Computed values

MACE-MPA-0 (machine-learned potential) run on Sn₅Pb₂Si₃ (tin lead silicide) (Imm2, #44), +1% (001) biaxial strain, out-of-plane dimension fixed (remark: doubtful: it relaxed to a cell whose proportions differ from the given one's by over 8%) finished: strain energy per atom = 1.513 meV atom⁻¹, average of the two in-plane principal stresses (tension taken as positive) = 0.749 GPa
DFT (PBEsol) run on Fe₃Al₂Si (iron aluminum silicide) (P3̄m1, #164) finished: elastic tensor component C13 = 107.9 GPa, elastic tensor component C33 = 421.4 GPa, elastic tensor component C44 = 116.7 GPa, largest single-site spin moment (m_max) = 0.369 μB, Poisson's ratio (Hill) = 0.248, longitudinal sound speed in the polycrystalline material = 7.851 km/s
r2SCAN meta-GGA run on Ta-Fe-Cu compound Ta₅Fe₄Cu (P4/mmm, #123) finished: average DOS within approximately ±0.2 eV of the Fermi level = 0.658 states/eV per atom, spin polarization near the Fermi level = 44.44 %, largest single-site spin moment (m_max) = 1.552 μB
HSE06 hybrid DFT run on SnGePb₄ (Cm, #8), pressure: 2 GPa finished: calculated band-gap energy = 0.00 eV
MACE-MPA-0 (machine-learned potential) run on Ti4WCu3 (P4/mmm) finished: ΔE_f = -0.06 eV per atom
r²SCAN+D3(BJ) run on Ti₂VS₂Se₄ (P3m1, #156) finished: volume per atom = 21.1 Å^3/atom
MEAM (force field) run on Fe-Al compound Fe₇Al (I4/mmm, #139) finished: elastic tensor component C44 = 114.8 GPa, Poisson's ratio (Hill) = 0.282, longitudinal sound speed in the polycrystalline material = 6.075 km/s, polycrystalline shear wave velocity = 3.346 km/s, Debye temperature Θ_D from the average sound velocity = 485.9 K
r2SCAN meta-GGA run on BaPt3Cu2 (P6/mmm) finished: bulk modulus B_0 = 139 GPa
HSE06+D3 run on C₂H₈BrN (C2/m, #12) finished: calculated band-gap energy = 6.19 eV
DFT (PBEsol) run on Mg2Zn4Se5Te (Cm), -1% biaxial strain in the (100) plane finished: electron band mass = 0.12 m_e
RPA@r²SCAN run on CoGeO3 (R32), no spin finished: energy relative to the ferromagnetically initialized state = 1239 meV per Co atom
rSCAN run on Ti-Ta-W-Co compound TiTaWCo (F4̄3m, #216) finished: average DOS within approximately ±0.2 eV of the Fermi level = 0.433 states/eV per atom, average band velocity magnitude at E_F = 3.135 10⁵ m/s
rVV10 run on hexagonal Sb₂Te (P3̄m1, #164), uniaxial [112̄0] strain of +3%, laterally clamped finished: average DOS within approximately ±0.2 eV of the Fermi level = 0.072 states/eV per atom, strain energy per atom = 6.685 meV atom⁻¹, axial stress under uniaxial loading (tensile positive) = 2.054 GPa
HISS run on Pb₃O₄ (lead oxide) (Pbam, #55), pressure: 9 GPa finished: calculated band-gap energy = 1.95 eV [measured: Pb3O4 (P42/mbc) at ambient pressure: band gap = 2.1 eV (diffuse reflectance spectroscopy)]
optB86b-vdW run on Al₆NP₄As (P3m1, #156), pressure: 8 GPa finished: volume per atom = 17.9 Å^3/atom
r²SCAN+D3(BJ) run on Mo₂SSe₃ (Cm, #8) finished: volume per atom = 19.8 Å^3/atom